First-principles data

crystal & space group & theory & result \\
\hline
MnFeIrGa & F-43m & r²SCAN & reflectivity at 450 nm 54 %; reflectivity at 550 nm 50 %; reflectivity at 633 nm 51 %; reflectivity at 650 nm 51 % \\
Ag$_2$F$_6$Pu & #71 & r²SCAN+U & enthalpy of formation -2.70 eV per atom \\
Li2InBr3 & P-4m2 & r²SCAN+rVV10 & electron density-of-states effective mass 0.42 m₀; effective density of states for electrons at room temperature 6.9e+18 per cm³; ΔE to next CB 2.01 eV; m$_h$ 1.8 m₀; valence-band density-of-states effective mass 6.1 m₀; N$_v$ at room temperature 3.8e+20 per cm³ \\
AlCuNbZn & #47 & r²SCAN & bulk modulus B 146 GPa \\
Cs$_2$HgTe$_2$ & #139 & r²SCAN+rVV10 & enthalpy of formation -0.88 eV per atom \\
Y2Ga3Al3 & R-3m & r²SCAN & Y 4d projected DOS at the Fermi level (states/eV per Y atom) 0.39; Ga 4s projected DOS at the Fermi level (states/eV per Ga atom) 0.089; Ga 4p projected DOS at the Fermi level (states/eV per Ga atom) 0.20; Al 3p projected DOS at the Fermi level (states/eV per Al atom) 0.19 \\
CdAl$_2$Br$_8$ (cadmium tetrabromoaluminate) & #12 & r²SCAN+rVV10 & calculated bandgap 3.65 eV \\
Ag$_3$InZn & #2 & r²SCAN & plasma frequency 6.70 eV; rms electron group velocity at E$_F$ 11.8 ×10⁵ m/s; figure of merit ρ$_{0λ}$ 13.7 ×10⁻¹⁶ Ω m²; minimum plasma frequency 6.23 eV; highest plasma frequency ω$_p$ in any direction 7.23 eV; resistivity × MFP along the best axis 12.1 ×10⁻¹⁶ Ω m² \\
C10H8CoN6O4S2 & P-1 & r²SCAN+rVV10 & site-averaged Co spin moment (incl. induced contributions) 3 μ_B \\
Cs$_3$F$_9$Hg$_2$K & #164 & r²SCAN & volume magnetization μ$_{0M}$ 0.039 T; degree of spin polarisation at the Fermi energy -100 % \\
Ni4CBi2 & I4/mmm & r²SCAN & interband contribution to ε$_2$ at 3 eV 13; interband contribution to ε$_2$ at 5 eV 7.6 \\
ordered Hf$_{2.5}$Ti$_{0.5}$Zn$_2$ & #123 & r²SCAN & avg. Bader charge (Hf) 0.78 e; avg. Bader charge (Ti) 0.45 e; avg. Bader charge (Zn) -1.09 e \\
AgBaSeTe$_2$Y & #12 & r²SCAN+rVV10 & Ag 4d PDOS per atom integrated over occupied states 9.8; normalized first moment of the occupied Ag 4d projected density of states about the VBM -4.40 eV; Ba 5p PDOS per atom integrated over occupied states 6.0; normalized first moment of the occupied Ba 5p projected density of states about the VBM -13.52 eV; Y 4d PDOS per atom integrated over occupied states 1.9; Te 5s PDOS per atom integrated over occupied states 1.8 \\
AsGa$_3$SeTe$_2$ & #8 & r²SCAN+rVV10 & energy separation between the two highest valence bands 0.28 eV \\
LaPdCu2 & Cmcm & r²SCAN & La 5d projected DOS at the Fermi level (states/eV per La atom) 0.66; La 4f projected DOS at the Fermi level (states/eV per La atom) 0.079; Pd 4d projected DOS at the Fermi level (states/eV per Pd atom) 0.15; Cu 3d projected DOS at the Fermi level (states/eV per Cu atom) 0.073 \\
CuLi$_3$O$_2$ & #72 & r²SCAN & avg. Bader charge (Li) 0.88 e; avg. Bader charge (Cu) 0.39 e; avg. Bader charge (O) -1.51 e \\
Ga$_6$LaSc & #123 & r²SCAN & ρλ product along the least favorable axis 12.0 ×10⁻¹⁶ Ω m² \\
orthorhombic Cs₂LiGaP₂ & Ibam & r²SCAN+rVV10 shifted to the HSE06 gap & refractive index extrapolated to infinite wavelength 2.58; ion-clamped dielectric constant 6.68; 589 nm refractive index 2.89; birefringence in the long-wavelength limit 0.173; 589 nm birefringence 0.300; photon energy at which the direct absorption coefficient reaches 1 μm⁻¹ 2.35 eV \\
ZnV4(PO4)6 & P-1 & r²SCAN+U & avg. Bader charge (Zn) 1.48 e; avg. Bader charge (V) 2.30 e; avg. Bader charge (P) 3.89 e; avg. Bader charge (O) -1.42 e \\
IInTe & #14 & r²SCAN+rVV10 & pressure coefficient of the band gap dE_g/dP -109 meV/GPa; calculated bandgap volume deformation potential α$_V$ 1.44 eV; calculated hydrostatic deformation potential of the lowest direct gap (dE/d ln V) 1.44 eV; bulk modulus B 13.2 GPa \\
FeMnRb$_2$Se$_4$ & #70 & r²SCAN+rVV10 & enthalpy of formation -0.98 eV per atom \\
ordered Rb$_{0.5}$Na$_{0.5}$CdCl$_3$ & #15 & r²SCAN+rVV10 & E$_{hull}$ 111 meV/atom; cohesive energy E$_c$ 2.91 eV per atom; volumetric mass density 2.96 g/cm^3 \\
AuLa$_3$Rh & #63 & r²SCAN & La 5d PDOS per atom integrated over occupied states 2.1; centre of gravity of the occupied La 5d states with respect to the Fermi energy -1.92 eV; La 4f PDOS per atom integrated over occupied states 0.2; centre of gravity of the occupied La 4f states with respect to the Fermi energy -2.02 eV; Rh 4d PDOS per atom integrated over occupied states 8.3; centre of gravity of the occupied Rh 4d states with respect to the Fermi energy -2.93 eV \\
AsNiPd & #129 & r²SCAN & average interband ε₂ between 800 and 2500 nm 26 \\
FeSn$_2$ (iron distannide) & #12 & r²SCAN & Fe 3d projected DOS at the Fermi level (states/eV per Fe atom) 0.68; Sn 5s projected DOS at the Fermi level (states/eV per Sn atom) 0.062; Sn 5p projected DOS at the Fermi level (states/eV per Sn atom) 0.34 \\
Ag$_2$CdSSe$_3$Si & #8 & HSE & calculated min. direct gap 1.65 eV; calculated electronic band gap E$_g$ with SOC included 1.50 eV \\
monoclinic Ga₂TeSeS & Cc & r²SCAN+rVV10 shifted to the HSE06 gap & refractive index extrapolated to infinite wavelength 2.72; ion-clamped dielectric constant 7.41; 589 nm refractive index 3.06; birefringence in the long-wavelength limit 0.096; 589 nm birefringence 0.174; photon energy at which the direct absorption coefficient reaches 1 μm⁻¹ 2.11 eV \\
As$_6$Mg$_4$Rh$_7$ & #229 & r²SCAN & interband contribution to ε$_2$ at 3 eV 15; interband contribution to ε$_2$ at 5 eV 6.8 \\
trigonal Mn₂Os(CN)₆ (manganese hexacyanoosmate(II)) & #162 & r²SCAN shifted to the HSE06 gap & refractive index extrapolated to infinite wavelength 2.02; ion-clamped dielectric constant 4.10; 589 nm refractive index 2.09; birefringence in the long-wavelength limit 0.231; 589 nm birefringence 0.261; ν$_d$ 22 \\
EuIn$_2$Y & #123 & r²SCAN & Eu 5d PDOS per atom integrated over occupied states 1.7; centre of gravity of the occupied Eu 5d states with respect to the Fermi energy -2.34 eV; Eu 4f PDOS per atom integrated over occupied states 6.8; centre of gravity of the occupied Eu 4f states with respect to the Fermi energy -0.46 eV; Y 4d PDOS per atom integrated over occupied states 2.0; centre of gravity of the occupied Y 4d states with respect to the Fermi energy -1.93 eV \\
Ba$_2$BiO$_9$ScTi$_2$ & #65 & r²SCAN shifted to the HSE06 gap & photon energy at which the direct absorption coefficient reaches 1 μm⁻¹ 3.98 eV; calculated absorption onset energy minus bandgap 0.51 eV; photon energy at which the direct absorption coefficient reaches 10 μm⁻¹ 4.15 eV; direct-transition absorption coefficient α(589 nm) 0.00 per μm; ideal solar conversion efficiency of a 0.5 micron thick PV cell without phonon-assisted absorption 0.1 % \\
AlCu$_3$Y$_4$ & #25 & r²SCAN & bulk modulus B 68 GPa \\